First-principles data

InGaZnO₄ in the amorphous state, O atom (neighbours Ga at 1.95 Å (which has 5 O), In at 2.04 Å (6 O), In at 2.13 Å (6 O)), defect-free, melt-quenched sample 8, broadened by 1 eV, energy scale aligned to the experimental peak of ZnO / r²SCAN with half a core hole (remark: not checked against measurements; a learned potential made the glass) / O K-edge absorption cross section at the 1st of 2 peaks 0.98 Mb / O K-edge XAS peak cross-section (peak 2 of 2) 1.10 Mb